{"formula": "Cd2Al3GaS8", "sg": "C2", "xc": "r²SCAN", "ΔE_mix vs. I-4 CdGa2S4 and I-4 CdAl2S4 [meV/atom]": 0.517}